Computed values

compound  space group  case  method  remark  heat of formation [eV atom⁻¹]  lab value
rhombohedral Fe4PtNi3  R3m  -  PET-OMat-S (machine-learned potential)  -  0.03  -
BaLiBiTe3  P21/m  -  LDA  doubtful: it includes the strain energy of another functional's geometry  -0.91  -
tetragonal Mo10B4AsP  I422  -  PBEsol  -  -0.41  -
monoclinic Hf2PtSe4TeS  Cm  -  vdW-DF3-opt2  -  -0.99  -
monoclinic K2MgGeS4  C2  -  SevenNet-l3i5 (machine-learned potential)  -  -1.05  -
rhombohedral Sc4Y4As4BiSb3  R3m  -  HSE06  -  -1.43  -
monoclinic TiSn2S2Se4  C2/m  -  r2SCAN+D3(BJ)  -  -0.73  -
AgInTe2  P3m1  -  MACE-MPA-0 (machine-learned potential)  -  -0.27  AgInTe2 (I-42d): formation enthalpy -123 kJ/mol, or -0.3187 eV/atom
BiAs5Sb2Se4Te8  Pm  -  MACE-MPA-0 (machine-learned potential)  doubtful: it includes the strain energy of another functional's geometry  -0.07  -
triclinic Sb2SeTe2  P-1  2D sheet, 1-layer slab  r2SCAN+D3(BJ)  -  -0.12  -
W2S3Te  Cm  sheet, 1 layer  r2SCAN+D3(BJ)-ATM+SOC  doubtful: it includes the strain energy of another functional's geometry  -0.65  -
hexagonal Ta4Nb3  P6/mmm  -  r2SCAN+SOC  -  0.13  -
monoclinic TlInF3  C2/m  -  r2SCAN+SOC  doubtful: it includes the strain energy of another functional's geometry  -2.26  -
cubic MnRuNiAl  F-43m  -  LDA  doubtful: it includes the strain energy of another functional's geometry  -0.27  -
B19′ TiPd  -  -  PET-OMat-S (machine-learned potential)  -  -0.55  -
monoclinic Hg8SeS3Te4  C2  -  LDA  -  -0.22  -
orthorhombic YPd6Zn5  Cmmm  -  SOGGA  doubtful: it includes the strain energy of another functional's geometry  -0.59  -
rhombohedral MgAu4CuAl2  R-3m  -  PET-OMAD-S (machine-learned potential)  -  -0.38  -
tetragonal Sc4AsSe3  I4/mmm  -  r2SCAN  -  -1.80  -
TiBr2I  Ama2  -  MS2  doubtful: it includes the strain energy of another functional's geometry  -1.25  -
cubic Cr23C6  Fm-3m  -  MS0  -  0.21  formation enthalpy -0.13039 eV/atom
monoclinic Sc6AsS5  C2/m  -  BEEF-vdW  doubtful: it includes the strain energy of another functional's geometry  -1.81  -
tetragonal MgSc4Ag5  P4/mmm  -  HSE06  doubtful: it includes the strain energy of another functional's geometry  -0.27  -
orthorhombic Ba2PbSrO4  Cmmm  -  r2SCAN  -  -2.37  -
orthorhombic Fe4Co2PtNi9  Pmmm  -  LDA  doubtful: it includes the strain energy of another functional's geometry  -0.03  -
monoclinic Ba4Ca2FeRuSe12  C2/m  -  PBEsol  -  -1.14  -
monoclinic Ge3SSeTe  Cm  -  PET-OMat-S (machine-learned potential)  -  -0.17  -
tetragonal Mg8S6TeSe  I-42m  -  PET-MAD-S 1.6+D3(BJ) (machine-learned potential)  -  -1.59  -
monoclinic YLuH2O2S2  Pm  -  HSE06  -  -2.20  -
monoclinic Mg3Se2S  Pm  -  HSE06  -  -1.46  -
cubic Mg3FeO4  Pm-3m  -  LAK  doubtful: it includes the strain energy of another functional's geometry  -2.55  -
Li2AlPt3Pd6  C2/m  -  r2SCAN-L  -  -0.41  -